With r²SCAN, we obtain for a Hf substitutional on Sr (13-fold site) in tetragonal Sr<sub>4</sub>In<sub>2</sub>N [I4<sub>1</sub>/amd, no. 141] (1 out of 16) a lattice parameter a of 5.227 Å, a cell length c of 29.88 Å, a ⟨d<sub>NN</sub>⟩ at the dopant site of 1.947 Å and a volume change per atom of -3.023 %.
With r²SCAN, we obtain for an As substitutional on P in cubic Zn<sub>4</sub>P<sub>6</sub>N<sub>12</sub>O [I-43m, no. 217] (1 out of 12) a calculated largest spacing between adjacent energy levels near the Fermi level of 3.408 eV and a calculated electronic gap between occupied and empty levels of 3.408 eV.